{"compound": "Cs₅CuSb₂(11-20) surface", "space_group": "R-3m", "system": "9.5 Å thick", "method": "HSEsol", "calculated direct gap Eg,dir [eV]": 0.613}
{"compound": "Ba₂Mg₃O₆Sr", "space_group": "C2", "method": "PBEsol", "Hill shear modulus [GPa]": 39.82, "Young's modulus (Voigt–Reuss–Hill average) [GPa]": 103.6, "max. Γ phonon freq. (computed cell) [cm⁻¹]": 635.2, "excess enthalpy over a mechanical mixture of P3121 BaMgO₂ and P3121 SrMgO₂ [meV/atom]": 3.311, "Poisson's ratio (Voigt–Reuss–Hill average)": 0.300, "polycrystalline longitudinal sound velocity [km s⁻¹]": 5.541}